First-principles data

1. rhombohedral Cu4Al3 intermetallic [R-3m, no. 166], (11-20) facet, 4.0 Å film: EAM (force field) surface energy 1.45 J/m2
2. beta-NaFeO2-type zinc germanium nitride, (100) facet, 5.4 Å film: PBEsol surface energy 1.58 J/m2
3. TiVGe2Si2 [F222], (110) surface, 8.4 Å film: r²SCAN (remark: doubtful: it includes the strain energy of another functional's geometry) surface energy 2.05 J/m2
4. rhombohedral LuScPt2Bi2 intermetallic [R3m, no. 160], (11-20) facet, 4.7 Å film: PBE surface energy 0.91 J/m2
5. CdI2-type nickel ditelluride, (10-10) facet, 10.0 Å film: PBE surface energy 0.41 J/m2
6. tetragonal AgCoAl intermetallic [I4mm, no. 107], (100) facet, 5.8 Å film: PET-OMat-S (machine-learned potential) surface energy 1.46 J/m2
7. MgHg2Te3 [I-4m2], (100) surface, 6.9 Å film: PBEsol surface energy 0.25 J/m2
8. zincblende cadmium oxide, (110) facet, 5.4 Å film: r²SCAN surface energy 0.93 J/m2 [experimental value: CdO (Fm-3m): mean surface energy = 0.5 J/m² (rough surface enthalpy from heat of dissolution of powder, heat of solution calorimetry)]
9. trigonal aluminum gallium nitride (AlGa2N3) [P-3m1, no. 164], (10-10) facet, 5.2 Å film: PBEsol (remark: doubtful: it includes the strain energy of another functional's geometry) surface energy 3.27 J/m2
10. orthorhombic scandium platinum silicide (Sc2Pt3Si2) [Pbam, no. 55], (010) facet, 13.0 Å film: PBEsol surface energy 2.03 J/m2
11. tetragonal tantalum titanium carbide (TaTiC2) [P4/mmm, no. 123], (110) facet, 11.0 Å film: r²SCAN (remark: doubtful: it includes the strain energy of another functional's geometry) surface energy 1.72 J/m2
12. ilmenite-type magnesium metastannate, (0001) facet, 4.7 Å film: revPBE+D3(BJ) (remark: doubtful: it includes the strain energy of another functional's geometry) surface energy 1.52 J/m2
13. HfNbN2 [C2/m], (010) surface, 6.1 Å film: PBE surface energy 2.32 J/m2
14. ε-FeSi [P213], (001) surface, 4.4 Å film: PBEsol (remark: doubtful) surface energy 2.71 J/m2
15. monoclinic TaV intermetallic [P21/m, no. 11], (100) facet, 8.3 Å film: PBE surface energy 2.57 J/m2
16. rhombohedral Li2MgAg4Zn intermetallic [R-3m, no. 166], (10-10) facet, 5.3 Å film: PET-OMAD-S (machine-learned potential) surface energy 0.95 J/m2
17. hexagonal cadmium selenide, (10-10) facet, 7.5 Å film: PBEsol surface energy 0.30 J/m2
18. 3C-aluminum nitride, (110) facet, 4.7 Å film: RPBE surface energy 2.36 J/m2
19. orthorhombic lithium metagermanate [Cmc21, no. 36], (100) facet, 14.4 Å film: RPBE (remark: doubtful: it includes the strain energy of another functional's geometry) surface energy 0.45 J/m2
20. hexagonal tungsten disilicide [P6222, no. 180], (0001) facet, 8.8 Å film: PBEsol surface energy 2.21 J/m2
21. monoclinic PdNi5 intermetallic [C2/m, no. 12], (100) facet, 15.1 Å film: PBEsol surface energy 2.46 J/m2
22. C54 titanium disilicide [Fddd, no. 70], (001) facet, 8.5 Å film: LDA (remark: doubtful: it includes the strain energy of another functional's geometry) surface energy 2.29 J/m2
23. orthorhombic cadmium mercury telluride (CdHgTe2) [Pmc21, no. 26], (110) facet, 8.0 Å film: r²SCAN surface energy 0.17 J/m2
24. scheelite lanthanum niobate, (001) facet, 11.5 Å film: vdW-DF2 surface energy 0.87 J/m2